First-principles data

hafnium diboride (HfB2) [#191], migration of the vanadium interstitial; r²SCAN; m_V, lowest-energy state 0 Bohr magnetons; relaxation volume in the lowest-energy state 27.5 Å3; minimum V-B distance in the ground state 1.90 Å
OsAl [Pm-3m], dissolved K, rich limits set by the pure elements or spontaneous vacancies, ignoring other compounds; r²SCAN (remark: this method missed its lab check); equilibrium Ea for Al-vacancy-assisted diffusion from the ground-state site, Os-rich 6.85 eV; Q (V_Al mechanism, equilibrium, Al-rich, from the most stable site) 9.51 eV
CH3O on Cp-precovered Rh(211) (1.7 Cp/nm²), slab area 1.78 × 10⁻¹⁴ cm² per cell; rev-vdW-DF2 (remark: this method missed its lab check on clean surfaces; the search may have missed a lower arrangement of the layer); formation energy E_f with respect to gaseous CH4, H2O and H2 0.45 eV
a free-standing (001) film of 6 cation layers cut from polar orthorhombic (Pca21) ZrO2, polar axis c, 1×2 cell, with 2 × (OH⁻ added on the positive face and H⁺ added on the negative face), doped with 2 Sc for Zr and 1 O vacancy per 53 Å² cell, dopants in the outermost cation layer at the polarization's positive face; PBEsol on r²SCAN+rVV10 geometries (remark: the same calculation in r2SCAN+rVV10 missed its lab check; includes a lasting rearrangement of the host; the doped film is only metastable with the dopants in the middle; includes a lasting rearrangement of the host with the dopants in the middle; includes a rearrangement of a face with the dopants in the middle); segregation energy from the film center, negative if favorable -0.154 eV per Sc
tantalum diboride (TaB2) [#191], C bound to the B vacancy, C coordinated by 3 B, vacancy formation energy included, referenced to diamond and elemental B; r²SCAN (remark: not checked against measurements; the real crystal is probably full of vacancies, unlike this ideal one); solution energy without ZPE correction 2.80 eV
gaseous Pd(OH)(hfac)⁻, anion of: (hexafluoroacetylacetonato)(hydroxo)palladium; ωB97M-V//ωB97X-D3(BJ); 2S+1 (ground state) 2
In2O3:Ce (Ia-3, [Ce] = 9.5×10²⁰ cm⁻³, 3.12% of In sites), charge-neutral periodic doping, site bonded to 6 oxygen atoms, cell fixed to the undoped r2SCAN lattice, dopant site symmetry 2, no spin-orbit interaction; LAK on r²SCAN geometries (remark: not checked against measurements; another form is close in energy, and other methods may prefer it; dopant states pin the Fermi level, so the carrier count is an estimate); Fermi level relative to the conduction band minimum in the rigid-band model of the undoped host with the same number of electrons 0.668 eV; N(EF) of the undoped host with rigid bands filled to the same electron concentration 8.9e+20 per eV per cm³
monoclinic hafnium(IV) oxide, sulfur–barium defect pair (S_O–Ba_Hf), most stable configuration of each charge state; HSE06 (remark: not checked against measurements); lowest principal elastic dipole moment at charge 0 (positive sign: defect expands the lattice) 15.6 eV; P2 (q = 0), elastic dipole tensor eigenvalue with P1 ≤ P2 ≤ P3 (positive for expansion) 31.5 eV; largest principal value of the elastic dipole tensor in charge state 0 (positive for lattice expansion) 41.3 eV
aq. HO2⁻ oxidation of Ge(OH)F2-SiH3 (Ge-Si bond, cluster model for SiGe), 3 more waters included explicitly, 1 mol dm⁻³ etchant, oxidation proceeds stepwise; PBE0-D3(BJ)/SMD//B3LYP-D4 (remark: this method missed its lab check; ωB97M-V's barriers for Ge and SiGe are far above those from measured etch rates); free energy of activation ΔG_act (25 °C, max. rise from reactants or any prior minimum, even off-path) 68.7 kJ mol⁻¹; log10 of the Eyring rate constant per bond (s⁻¹) at 25 °C and 1 M etchant 0.8
gaseous GeEt2Cl2, name: dichlorodiethylgermane; binary-encounter-Bethe (BEB) theory on G0W0 levels//ωB97X-D3(BJ) (remark: this method missed its lab check); total electron-impact ionization cross section at the peak 22.2 Å²
a-InGaZnO (In:Ga:Zn = 3:1:1), In atom (with a share of the trapped electrons; neighbours O at 2.16, 2.17, 2.30 and 2.36 Å; nearest metal Ga at 2.66 Å; 4.73 Å from the defect) at an O vacancy holding one H (charge -1; as H on metal; the missing O was bonded to 2 In and 1 Ga; nearest metals In at 2.0 Å, Ga at 2.2 Å, In at 2.3 Å, In at 3.4 Å and Ga at 3.6 Å); r²SCAN (remark: not checked against measurements; a learned potential made the glass; metals trap two of the electrons, and in HSE06 such forms are almost never as stable as charge +1; without the cell's charged background, about 0.2 eV higher per unit of positive charge; with the core hole its sign may differ); initial-state In 1s core-level shift (CLS) from the mean In binding energy in the defect-free film 0.34 eV; initial-state In 1s core-level binding energy shift relative to the same atom in the defect-free structure -0.17 eV
dissociation of adsorbed N2O into adsorbed NO and N on Cl-precovered Ru(0001) (5.9 Cl atoms per nm²), slab area 1.02 × 10⁻¹⁴ cm² per cell; optB88-vdW//rev-vdW-DF2 (remark: not checked against measurements); reaction energy at infinite separation of the adsorbed species -1.95 eV
germanium (Ge), cobalt at an interstitial site, charge state +1, 2 unpaired electrons, free-carrier scattering neglected; r²SCAN + T-matrix and Boltzmann transport (remark: this method missed its lab check on dopants that give free carriers; leaves out scattering by the defect's spin or reorientation); phononic thermal conductivity at 300 K with 1 × 10¹⁷ defects per cubic centimeter 60.4 W m⁻¹ K⁻¹; lattice thermal conductivity at 300 K for a defect concentration of 1 × 10¹⁸ cm⁻³ 60.1 W m⁻¹ K⁻¹; lattice thermal conductivity at 300 K for a defect concentration of 1 × 10¹⁹ cm⁻³ 58.1 W m⁻¹ K⁻¹; lattice thermal conductivity κL (300 K, 1e20 defects/cm³) 46.6 W m⁻¹ K⁻¹; lattice thermal conductivity (LTC) with 1 × 10^21 defects/cm^3 at T = 300 K 25.1 W m⁻¹ K⁻¹
Br/Pd(111) with 5.1 Br atoms nm⁻² adsorbed on the originally clean surface, removal of one surface atom as Pd(g), periodic surface cell, 0.79 nm² in area; RPBE//r²SCAN+rVV10 (remark: not checked against measurements; an upper bound; its electronic state is in doubt; r2SCAN+rVV10's magnetism here may be an artefact); lowest removal energy found among the sites, with any ligands supplied by the surface 3.49 eV
elemental silicon (Si), antimony–gold defect pair (Sb_Si–Au_Si), most stable configuration of each charge state; r²SCAN; charge-state -1 relaxation volume, Fermi level pinned to the valence band edge 15.1 Å3; charge-state -1 relaxation volume, Fermi level pinned to the conduction band edge 17.9 Å3; min. slope of formation energy vs. (001) biaxial tensile strain across orientational variants of the defect, q = -1, EF = VBM -158 meV/%; upper bound over defect orientations of the formation energy change per unit tensile biaxial strain in the (001) plane, charge -1, Fermi level at VBM -94 meV/%; strain derivative of the defect formation energy for uniaxial stress along [110] (tensile strain positive), charge state -1, EF at the VBM, minimum over defect orientations -96 meV/%; strain coefficient of the formation energy (tension positive) for uniaxial loading along [110] with free lateral relaxation, most positive over orientations, charge -1, Fermi level at EV -19 meV/%
cleavage of the Si–O bond in Si(OH)F2-OH by aqueous HF, 3 additional explicit water molecules, 1 M etchant, associative mechanism; LC-ωPBE-D3(BJ)/SMD//B3LYP-D4 (remark: this method missed its lab check); relative Gibbs energy of intermediate 1 (adduct, 25 °C, separated reactants = 0) 14.6 kJ mol⁻¹; free energy of intermediate 2 (an adduct) with respect to the isolated reactants at 25 °C 12.2 kJ mol⁻¹; relative Gibbs energy of the post-reaction complex (25 °C, separated reactants as zero) 17.9 kJ mol⁻¹
CoSi [P213], (100) surface, B20 structure, 17.5 Å slab, relaxed in the 1×1 cell, cut between atomic planes 1.28 Å apart, with Co and Si outermost on both sides, for the outermost Si atom; r²SCAN (remark: r2SCAN probably overstates the clean faces' magnetism); outward relaxation relative to the bulk-terminated position -0.01 Å; lateral atomic relaxation from the bulk-truncated position 0.12 Å; q_Bader 0.29 e; nearest Si–Co separation 2.329 Å; atomic moment μat 0.03 Bohr magnetons
monolayer MoSe2 with an adsorbed Pd_4 cluster, lowest-energy flat-lying configuration; r²SCAN+rVV10; smallest Pd-Pd separation within the cluster 2.79 Å; nearest-neighbor distance to a surface Se atom 2.36 Å; cluster charge by Bader (QTAIM) partitioning 0.12 e; ms of the cluster (Hirshfeld, net) 0.0 Bohr magnetons; adhesion energy from a single-point free-cluster reference at the supported geometry (positive if bound) 5.79 eV
ordered In0.5Al0.5P [#115], molybdenum substituting for indium; r²SCAN (remark: this charge state isn't settled); distance between Mo and its nearest neighbor P in the 0 charge state 2.43 Å; Mo dopant offset from the lattice site at q = 0 0.03 Å; distance between Mo and its nearest neighbor P in the -1 charge state 2.37 Å; Mo dopant offset from the lattice site at q = -1 0.01 Å
hexagonal La2O3 [P-3m1], C on O's site, net spin 0 μB at charge +6 and 1 μB at charge +5, in a metastable form at charge +6; r²SCAN (remark: one charge is never the lowest (negative U); an unsure charge correction; such values missed their lab check); relaxation energy in charge state +6, from the equilibrium geometry of charge state +5 2.05 eV; Huang–Rhys factor in charge state +6, starting from the geometry of charge state +5 50; effective phonon energy ħΩ in charge state +6, along the +6/+5 configuration coordinate 38 meV; relaxation energy in charge state +5, from the equilibrium geometry of charge state +6 1.41 eV; Huang–Rhys factor in charge state +5, starting from the geometry of charge state +6 33; effective phonon energy ħΩ in charge state +5, along the +6/+5 configuration coordinate 39 meV
OH-terminated amorphous SiO2 (4.1 OH/nm²), reaction O-H* + O-Fe(C5H5)* → (O)2Fe* + CpH (later ligand exchange; following O-H* + FeCp2 → O-Fe(C5H5)* + CpH; the grafted Fe is bonded to one O and one OH of the surface), slab model with a 1.45 nm² lateral cell; ωB97M-V//r²SCAN+rVV10 (remark: r2SCAN+rVV10 missed its lab check on barriers; a spin crossing wasn't calculated; a structure isn't fully relaxed; may be largely strain; one patch of a glass that a learned potential made; the path was followed in a higher electronic state); reverse barrier from the adsorbed products 2.30 eV
interstitial O near the interface of amorphous ZrO2 on amorphous Al2O3, 2.7 Å into the amorphous ZrO2 from interface 1, bonded to 1 Al + 1 O at charge +2, bonded to 3 Al at charge -2; TASK (remark: one site in one model; a metastable level in HSE06; the glass itself may hold the carrier; includes a wider rearrangement of the stack; the defect moves or rebonds away from this site; not converged with the cell's size; its depth differs with its charge; the same calculation in HSE06 missed its lab check); ε(0/-1) − E_VBM, a-ZrO2 0.82 eV
amorphous InGaZnO4 (quenching rate = 3 K/ps) with one O atom replaced by Cl, oxygen site, original nearest neighbors: Zn 1.99 Å, In 2.03 Å, In 2.05 Å; HSE06 (remark: a learned potential made the glass; not checked against measurements; one site in one model; may include the glass's own relaxation); Fermi level, counted upwards from the conduction band minimum, at which the ion takes two electrons and parts into a neutral O vacancy and a distant ion (charge +1) 0.25 eV
substitutional Ir at a lattice site 0.7 Å below the stepped Mo(321) surface; r²SCAN+rVV10 on rescaled rev-vdW-DF2 geometries (remark: the same calculation in rev-vdW-DF2 missed its lab check on pure metals); substitutional energy of Ir at the Mo site (μ_Ir and μ_Mo from the pure solids) -0.48 eV; energy of segregation from the corresponding site 4.0 Å deep to this site (negative if favorable) -0.71 eV